According to r2SCAN, a Ga atom (bonded to 4 O and 1 H; to 6 O without the defect; 1.90 Å from the defect) at an O vacancy holding one H (charge -1; as H on metal; the missing O was bonded to 4 Ga; nearest metals Ga at 1.2 Å, Ga at 1.5 Å, Ga at 3.2 Å, Ga at 3.4 Å and Ga at 3.4 Å) in amorphous Ga2O3 (remark: such values missed their lab check; a learned potential made the glass; metals trap two of the electrons, and in HSE06 such forms are almost never as stable as charge +1; the sign means little, as η is near 1) has a quadrupole coupling C_Q of ⁷¹Ga of -18.7 MHz and a field-gradient asymmetry η of 0.92. According to HSE06 on r²SCAN geometries, a Ga atom (bonded to 5 O; 3.60 Å from the defect) at an O vacancy (charge 0; the missing O was bonded to 3 In; nearest metals In at 1.9 Å, In at 2.1 Å, In at 2.4 Å, Ga at 3.3 Å and Ga at 3.6 Å) in underdense amorphous InGaZnO4 of density 4.75 g/cm³ (remark: such values missed their lab check; a learned potential made the glass) has a quadrupole coupling C_Q of ⁷¹Ga of 8.5 MHz. At the HSE06 on r²SCAN geometries level, a Ga atom (bonded to 5 O; 3.75 Å from the defect) at an O vacancy holding one H (charge -1; as H on metal; the missing O was bonded to 3 In and 1 Zn; nearest metals In at 1.9 Å, In at 2.2 Å, In at 2.2 Å, In at 2.4 Å and Zn at 2.9 Å) in amorphous 4:2:3 indium-gallium-zinc oxide (remark: such values missed their lab check; a learned potential made the glass; it may ionize in a larger cell; metals trap two of the electrons, and in HSE06 such forms are almost never as stable as charge +1) shows a quadrupole coupling C_Q of ⁷¹Ga of 22.7 MHz. At the LAK on r²SCAN geometries level, a Ga atom (bonded to 4 O; 3.52 Å from the defect) at an O vacancy (charge 0; the missing O was bonded to 3 Ga; nearest metals Ga at 1.6 Å, Ga at 1.8 Å, Ga at 2.4 Å, Zn at 2.7 Å and Ga at 3.5 Å) in amorphous 1:2:1 indium-gallium-zinc oxide (remark: such values missed their lab check; a learned potential made the glass) shows a quadrupole coupling C_Q of ⁷¹Ga of -16.7 MHz. At the r²SCAN with semicore states level, a Ga atom (bonded to 4 O at 1.82 to 1.89 Å) in amorphous In-Ga oxide (In:Ga = 1:2) (defect-free, quenched sample 1) (remark: such values missed their lab check; a learned potential made the glass; the sign means little, as η is near 1) shows a quadrupole coupling C_Q of ⁷¹Ga of 18.9 MHz. According to LAK on r²SCAN geometries, a Ga atom (bonded to 4 O; 3.34 Å from the defect) at an O vacancy (charge 0; the missing O was bonded to 1 In and 2 Ga; nearest metals In at 1.7 Å, Ga at 1.8 Å, Ga at 2.5 Å, Ga at 3.3 Å and In at 3.4 Å) in non-crystalline In-Ga oxide of metal composition In:Ga = 2:1 (remark: such values missed their lab check; a learned potential made the glass; includes a lasting rearrangement of the glass) has a quadrupole coupling C_Q of ⁷¹Ga of 7.7 MHz. At the LAK on r²SCAN geometries level, a Ga atom (bonded to 6 O; 3.62 Å from the defect) at interstitial H (charge -1; as H on metal; nearest metals In at 1.9 Å, In at 2.0 Å, Ga at 2.8 Å, Ga at 3.0 Å and In at 3.5 Å) in amorphous 3:2:1 indium-gallium-zinc oxide (remark: such values missed their lab check; a learned potential made the glass; the structure isn't a minimum in HSE06; usually not the lowest form at this charge) shows a quadrupole coupling C_Q of ⁷¹Ga of 8.2 MHz. According to r2SCAN, a Ga atom (with a share of the trapped electrons; neighbours O at 1.84, 1.94 and 2.07 Å; nearest metal Ga at 2.45 Å; 1.44 Å from the defect) at an O vacancy (charge 0; the missing O was bonded to 1 In and 2 Ga; nearest metals Ga at 1.4 Å, Ga at 1.6 Å, In at 2.6 Å, In at 3.8 Å and In at 3.9 Å) in non-crystalline In-Ga oxide of metal composition In:Ga = 1:1 (remark: such values missed their lab check; a learned potential made the glass) has a quadrupole coupling C_Q of ⁷¹Ga of -38.7 MHz and a field-gradient asymmetry η of 0.59. At the LAK on r²SCAN geometries level, a Ga atom (bonded to 5 O at 1.88 to 2.01 Å) (the lower in coupling of 2 such) in non-crystalline Ga-Zn oxide of metal composition Ga:Zn = 5:1 (sample 1, generated by quenching, no defect introduced) (remark: such values missed their lab check; a learned potential made the glass) shows a quadrupole coupling C_Q of ⁷¹Ga of -16.5 MHz. According to r²SCAN with semicore states, a Ga atom (bonded to 4 O at 1.85 to 1.88 Å) (the lower in coupling of 2 such) in amorphous In-Ga-Zn oxide (In:Ga:Zn = 1:3:2) (defect-free, quenched sample 7) (remark: such values missed their lab check; a learned potential made the glass) has a quadrupole coupling C_Q of ⁷¹Ga of -16.2 MHz. At the r²SCAN with semicore states level, a Ga atom (bonded to 4 O at 1.82 to 1.91 Å) in non-crystalline Ga-Zn oxide of metal composition Ga:Zn = 1:5 (sample 2, generated by quenching, no defect introduced) (remark: such values missed their lab check; a learned potential made the glass) shows a quadrupole coupling C_Q of ⁷¹Ga of 15.2 MHz. According to r²SCAN with semicore states, a Ga atom (bonded to 4 O at 1.85 to 1.97 Å) in amorphous In-Ga-Zn oxide (In:Ga:Zn = 2:1:1) (defect-free, quenched sample 7) (remark: such values missed their lab check; a learned potential made the glass) has a quadrupole coupling C_Q of ⁷¹Ga of 31.8 MHz. According to r2SCAN, a Ga atom (bonded to 4 O at 1.84 to 1.89 Å) (the lower in coupling of 2 such) in amorphous In-Ga-Zn oxide (In:Ga:Zn = 2:2:1) (defect-free, quenched sample 4) (remark: such values missed their lab check; a learned potential made the glass; the sign means little, as η is near 1) has a quadrupole coupling C_Q of ⁷¹Ga of -17.1 MHz and a field-gradient asymmetry η of 0.98.